DFT results

the polar o-phase of HfO2 (space group Pca2_1) doped with V at 12.5% of cation sites and charge-balanced by vacancies on 3.12% of cation sites (stress-free, one quasi-random Hf27V4O64 cell, uniform polarization reversal with the polar and spacer layers swapping roles) was studied in HSE06 on r2SCAN+rVV10 geometries (remark: not checked against measurements; may be too low, as this method's own top may lie elsewhere), where its energy barrier for polarization reversal equals 40.6 meV per formula unit.

Within RPBE ΔSCF on r2SCAN+rVV10 geometries, a C atom (bonded to 3 H and C; C-C 1.54 Å; the lower in binding energy of 2 such; one of 3 alike) of gaseous 2,2,6,6-tetramethyl-3,5-heptanedione (enol) (Hthd) (isolated molecule) is found to have a binding energy Eb of the carbon 1s level with respect to the vacuum level on a scale anchored to one measured peak of 290.32 eV and a C 1s BE shift from C with 4 bonded H neighbors in CH4 vapor of -0.52 eV.

gaseous ZrCl2 was studied in PBE0-D3(BJ) (remark: a ground state's spin is unsure), where its dipole moment μ equals 1.77 D, its energy of the highest occupied molecular orbital equals -5.70 eV, its theoretical frontier orbital energy gap equals 2.91 eV, its zero-point energy (ZPE) equals 4.9 kJ mol⁻¹, its standard-state entropy at 298 K equals 310 J/(mol K) and its harmonic ν̃ of the most intense IR band equals 402 cm-1.

the gas-phase dissociative electron attachment e⁻ + SiH2F(NsBu2) → SiH2F + NsBu2⁻ was studied in PBE0-D3(BJ)//ωB97X-D3(BJ) (remark: not checked against measurements), where its thermochemical onset at 0 K equals 3.24 eV.

Within r2SCAN+rVV10, the etch reaction ZrF4(s) + 3 HBr(g) → ZrFBr3(g) + 3 HF(g) of ZrF4 in its bulk form [C2/c] is found to have an overall reaction energy per atom removed of 3.12 eV.

AlClF2 adsorbed on Al-terminated γ-TiAl(110) was studied in RPBE//rev-vdW-DF2 (remark: the same calculation in rev-vdW-DF2 missed its lab check on binding energies), where its G_ads (harmonic), 10 Pa, 200 °C equals -0.28 eV, its G_ads (harmonic), 10 Pa, 300 °C equals -0.02 eV and its G_ads (harmonic), 10 Pa, 400 °C equals 0.24 eV.

the gas-phase reaction LuEt3 → LuHEt2 + C2H4 was studied in transition-state theory on r2SCAN-D4//PBE0-D3(BJ) (remark: not checked against measurements; the saddle lies below the separated products), where its log10(k∞/s⁻¹) at 200 °C equals 4.3, its log10(k∞/s⁻¹) at 300 °C equals 5.8 and its log10(k∞/s⁻¹) at 400 °C equals 6.9.

Within DFT-r2SCAN, an O atom (bonded to 2 In and 1 Ga; 2.91 Å from the defect) at an O vacancy (charge 0; the missing O was bonded to 2 Ga and 1 Zn; nearest metals Ga at 1.6 Å, Ga at 1.6 Å, Zn at 2.0 Å, Zn at 3.8 Å and In at 3.8 Å) in amorphous InGaZnO4 (remark: such values missed their lab check; a learned potential made the glass) is found to have a ¹⁷O quadrupolar coupling constant C_Q of 4.56 MHz and an asymmetry parameter of the nuclear quadrupole interaction of 0.44.

a single gas-phase pair of neutral Mg and Hf atoms (lowest electronic state found, spin-unrestricted) was studied in scalar-relativistic CCSD(T) (remark: unlike r2SCAN's), where its net number of unpaired electrons at 0.3 Å equals 0.00, its net number of unpaired electrons at 0.6 Å equals 0.00, its net number of unpaired electrons at 1.4 Å equals 0.00, its net number of unpaired electrons at 1.8 Å equals 0.00, its net number of unpaired electrons at 2 Å equals 2 and its net number of unpaired electrons at 2.2 Å equals 2.

Within scalar-relativistic r2SCAN, a single gas-phase pair of neutral N and W atoms (lowest electronic state found, classical scattering by the repulsive part of the potential, by centre-of-mass energy) (remark: not checked against measurements) is found to have an elastic momentum-transfer cross section Qm at 100 eV of 2.63 Å², an elastic momentum-transfer cross section Qm at 300 eV of 1.66 Å², an elastic momentum-transfer cross section Qm at 1000 eV of 0.856 Å² and an elastic momentum-transfer cross section Qm at 3000 eV of 0.409 Å².

Within RPBE//r2SCAN+rVV10, the removal of one surface atom as Ni(g) on initially bare NiAl(110), after adsorbing 13.0 N per nm² (0.92 nm² cell) (remark: not checked against measurements; a rebuilt layer, which a real surface needn't reach; an upper bound) is found to have an energy of removal at the most favourable site found, using surface ligands where any are needed of 4.19 eV.

surface-bound RuCl3 on aluminum-terminated RuAl(100) was studied in detailed balance with unit sticking on r2SCAN+rVV10//rev-vdW-DF2 (remark: the same calculation in rev-vdW-DF2 missed its lab check on binding energies; a bond is so stretched that an adsorbate may be little more than its pieces; some starts fell apart, so it may be short-lived), where its lg(k_des/s⁻¹) at T = 200 °C equals -40.4, its lg(k_des/s⁻¹) at T = 300 °C equals -30.3 and its lg(k_des/s⁻¹) at T = 400 °C equals -23.1.